Simulation summary

crystal  symmetry  system  theory  remark  formation energy [eV per atom]
Be$_4$CdSe$_5$  P3m1  -  PBEsol  -  -0.67
Pd2S  P63/mmc  -  r2SCAN  -  -0.20
WCrCo  Imma  -  PET-OMat-S (machine-learned potential)  -  0.00
Ga$_2$GeN  P6$_3$/mmc  -  RPA@r2SCAN  -  0.24
Ca6SnSiO2  P4/mmm  -  HSE06  doubtful: it includes the strain energy of another functional's geometry  -1.59
KAlSnPbO$_6$  R3  -  mBEEF  -  -1.85
MgHfRh4Zn2  P4/mmm  -  r2SCAN  -  -0.73
Ba$_5$Sr$_3$Ca$_2$Zn$_2$  I4mm  I4mm atomic arrangement with 47% mixed pairs  PET-OMat-S (machine-learned potential)  -  -0.06